single Ag atom on freestanding 1T-SnS₂ monolayer with two S vacancies at nearest sites on opposite faces; r2SCAN+rVV10 (remark: this method missed its lab check); E_bind at the most favourable binding site, free-atom reference, positive when bound: 2.24 eV; relative energy of the permeation transition state (reference: isolated atom): -1.50 eV; energy change on moving one Ag atom from the bulk to its most stable site: 0.92 eV; energy of the penetration transition state referenced to bulk Ag: 1.67 eV; most favourable site energy, adatom on the perfect sheet taken as zero: -0.54 eV; transition-state energy for passing through the sheet, relative to an adatom on the pristine sheet: 0.21 eV
Ni/h-BN free-standing monolayer with a pentagon-heptagon grain boundary, tilt angle 21.8°, homoelemental N-N bonds (one Ni atom); HSE06+rVV10 on r2SCAN+rVV10 geometries (remark: the same calculation in r2SCAN+rVV10 missed its lab check); E_bind at the most favourable binding site, free-atom reference, positive when bound: 1.30 eV; relative energy of the permeation transition state (reference: isolated atom): 1.11 eV; most favourable site energy, adatom on the perfect sheet taken as zero: -1.06 eV; transition-state energy for passing through the sheet, relative to an adatom on the pristine sheet: 1.34 eV
Cu (Fm-3m), Si-Si pair (Si on Cu's site), 108-site supercell, 4.40 Å apart, on lattice sites 4.37 Å apart, sharing 2 host neighbours; DFT-r2SCAN (remark: this method missed its lab check on indium's pairs in Cu and Ag; may not be converged with the k-mesh); binding energy of the complex (positive if association is favoured): -0.007 eV
one Zn atom on free-standing graphene with a 21.8° tilt boundary of pentagons and heptagons; HSE06+rVV10 on r2SCAN+rVV10 geometries (remark: the same calculation in r2SCAN+rVV10 missed its lab check); E_bind at the most favourable binding site, free-atom reference, positive when bound: 0.15 eV; relative energy of the permeation transition state (reference: isolated atom): 7.65 eV; most favourable site energy, adatom on the perfect sheet taken as zero: 0.00 eV; transition-state energy for passing through the sheet, relative to an adatom on the pristine sheet: 7.80 eV
aluminum (Fm3̄m, No. 225), interstitial H paired with interstitial O, supercell of 108 sites, pair distance 2.64 Å, 1 shared host neighbour, H with 4 and O with 4 neighbouring Al; DFT-r2SCAN (remark: not checked against measurements); binding energy of the complex (positive if association is favoured): 0.074 eV
one Mo atom on a free-standing trigonal-prismatic (1H) WSe₂ monolayer missing two adjacent Se atoms from its upper face; RPBE on r2SCAN+rVV10 geometries (remark: the same calculation in r2SCAN+rVV10 missed its lab check); E_bind at the most favourable binding site, free-atom reference, positive when bound: 3.71 eV; most favourable site energy, adatom on the perfect sheet taken as zero: -3.46 eV
single Li adatom on freestanding graphene with a divacancy passivated by 4 H atoms, one per edge atom; r2SCAN+rVV10 (remark: this method missed its lab check); E_bind at the most favourable binding site, free-atom reference, positive when bound: 1.49 eV; relative energy of the permeation transition state (reference: isolated atom): -0.83 eV; energy change on moving one Li atom from the bulk to its most stable site: 0.13 eV; energy of the penetration transition state referenced to bulk Li: 0.79 eV; most favourable site energy, adatom on the perfect sheet taken as zero: -0.11 eV; transition-state energy for passing through the sheet, relative to an adatom on the pristine sheet: 0.55 eV
Ti single atom + V_S(top) in free-standing 1H-WS₂ monolayer; HSE06+rVV10 on r2SCAN+rVV10 geometries (remark: the same calculation in r2SCAN+rVV10 missed its lab check); E_bind at the most favourable binding site, free-atom reference, positive when bound: 4.75 eV; relative energy of the permeation transition state (reference: isolated atom): 0.45 eV; most favourable site energy, adatom on the perfect sheet taken as zero: -3.10 eV; transition-state energy for passing through the sheet, relative to an adatom on the pristine sheet: 2.10 eV